ScSiTe3 in R-3, temperature: 900, bands: hse06, doping: 19 by Boltzmann transport at a constant relaxation time (r2SCAN's bands fitted to HSE06's, with spin-orbit coupling) => S (p = 10¹⁹ cm⁻³, T = 900 K, constant τ) 420 μV/K, m*_cond (10¹⁹ holes/cm³, 900 K) 0.58 m_0, p-type complexity factor N_v*K* at 900 K and p = 10¹⁹ cm⁻³ 1.9, p-type power factor maximised over carrier concentration at 900 K for a 10 fs scattering time 27.5 μW/(cm K²), doping-optimized p-type power factor along the most favorable axis at 900 K for a 10 fs scattering time 31.0 μW/(cm K²), ratio of the maximum p-type power factor along the best axis to the worst-axis power factor at the same carrier concentration and 900 K 1.5
LaBiHf2O7 in P43 by HSE06 hybrid DFT => calculated band gap 4.63 eV
CuWTe2Cl in P3m1 by HSE06+D3 => volume 21.4 Å³/atom
Mg2PbAs2 in P63/mmc by r2SCAN+rVV10 => volume 24.5 Å³/atom
Mn7CoBi4Sb4 in P-1 by r2SCAN meta-GGA => magnetic moment 1.75 μ_B/atom
CrNb2O6 in P42/mnm by r2SCAN meta-GGA => site magnetic moment (max.) 2.42 μ_B, magnetisation μ_0M 0.00 T, lowest energy among non-FM spin configurations, referenced to FM -7 meV per magnetic atom
MoO3 in R3c, gap: G0W0 by G0W0 from r2SCAN => calculated G0W0 direct quasiparticle gap 4.18 eV
Ti4GeN3 in P63/mmc, (10-12) facet by r2SCAN meta-GGA => E_surf 1.91 J/m^2
CuBe2CoO4 in R3m by r2SCAN+U => elastic shear modulus 102 GPa, Young's modulus 263 GPa
GaSiAsSe in P-6m2 by DD-r2SCANH with spin-orbit coupling => DD-r2SCANH minimum direct gap minus fundamental gap 0.75 eV
Sb4Te2Se in R-3m by r2SCAN+rVV10 => enthalpy of formation -0.13 eV atom⁻¹
Zn3Si4H4Br6 in P-3m1 by r2SCAN+rVV10 => density 3.66 g cm⁻³, energy above the lowest-energy combination of other phases 51 meV atom⁻¹, energy of cohesion 2.99 eV atom⁻¹
PdH in Pbam, (010) surface by r2SCAN meta-GGA => vacuum work function 5.10 eV
Tl2Sb2O(AsO4)2 in P21/c by r2SCAN meta-GGA => bulk modulus 15 GPa
SiAs2Se4 in Pccm by r2SCAN, for the best-conducting or the mean polarisation => lowest plasmon resonance energy (max-conductivity or avg. polarization) 3.41 eV
Sc5HfTi2N8 in P2/m by r2SCAN meta-GGA => volume 10.9 Å³/atom